First-principles data

| Formula | Space group | Theory | Remark | Formation energy [eV per atom] |
|---|---|---|---|---|
| Hg2AlIn7Sb8Te2 | Pm | DFT (PBEsol) | - | -0.09 |
| MgHf$_{4}$N$_{5}$ | I4/m, No. 87 | DFT (r2SCAN) | - | -1.83 |
| orthorhombic Cs2RuF2I2Br2 | Fmmm | hybrid DFT (HSE06) | - | -1.56 |
| Au$_{6}$CuSn$_{12}$ | R$\bar{3}$, No. 148 | r2SCAN+rVV10 | - | -0.04 |
| La$_{2}$Zr$_{2}$GeO$_{9}$ | C2/m, No. 12 | DFT (r2SCAN) | - | -3.33 |
| γ-ZrH | - | r2SCAN+rVV10 | doubtful: it includes the strain energy of another functional's geometry | -0.51 |
| orthorhombic LaGaO3 | Pnma | SevenNet-l3i5 (machine-learned potential) | - | -2.68 |
| IrB | Cmcm | DFT (PBEsol) | - | -0.21 |
| In$_{2}$AlSb$_{3}$ | Pmmn, No. 59 | DFT (r2SCAN) | doubtful: it includes the strain energy of another functional's geometry | 0.01 |
| Ti2Co3NiSi2Ge2 | C2 | DFT (PBEsol) | - | -0.53 |
| Li$_{4}$Si$_{2}$TeSe$_{4}$S | Cm, No. 8 | DFT (PBEsol) | - | -0.82 |
| Ga$_{12}$Te$_{5}$SeS$_{4}$ | P2/m, No. 10 | vdW-DF2 | doubtful: it includes the strain energy of another functional's geometry | -0.16 |
| NbPt$_{6}$Ni$_{2}$ | C2/m, No. 12 | hybrid DFT (HSE06) | doubtful: it includes the strain energy of another functional's geometry | -0.37 |
| Pt$_{5}$NiGeSi$_{2}$ | Amm2, No. 38 | hybrid DFT (HSE06) | doubtful: it includes the strain energy of another functional's geometry | -0.67 |
| Al$_{8}$PNAs$_{2}$Bi$_{2}$Sb$_{2}$ | Pm, No. 6 | optPBE-vdW | doubtful: it includes the strain energy of another functional's geometry | -0.23 |
| PbHfO3 | R-3c | MACE-MPA-0 (machine-learned potential) | - | -2.73 |
| SnWMoS$_{6}$ | Cm, No. 8 | DFT-LDA | doubtful: it includes the strain energy of another functional's geometry | -0.66 |
| CsMnF$_{4}$ | P4/n, No. 85 | TM | doubtful: it includes the strain energy of another functional's geometry | -2.77 |
| Ag4CuIn3 | P3m1 | hybrid DFT (HSE06) | doubtful: it includes the strain energy of another functional's geometry | 0.04 |
| HfMo$_{3}$S$_{4}$Te$_{2}$Se$_{2}$ | Cm, No. 8 | DFT (PBEsol) | - | -0.77 |
| Ba$_{3}$SrZr$_{2}$S$_{4}$Te$_{4}$ | Amm2, No. 38 | PET-OMat-S+D3(BJ) (machine-learned potential) | - | -1.77 |
| Ca$_{2}$IrGaO$_{6}$ | C2/m, No. 12 | DFT (r2SCAN) | - | -2.15 |
| Zr$_{2}$Co$_{2}$Sn | Cmmm, No. 65 | DFT-LDA | - | -0.50 |
| Ta$_{3}$Nb$_{2}$N$_{5}$ | P$\bar{6}$m2, No. 187 | PET-MAD-S 1.6 (machine-learned potential) | - | -1.36 |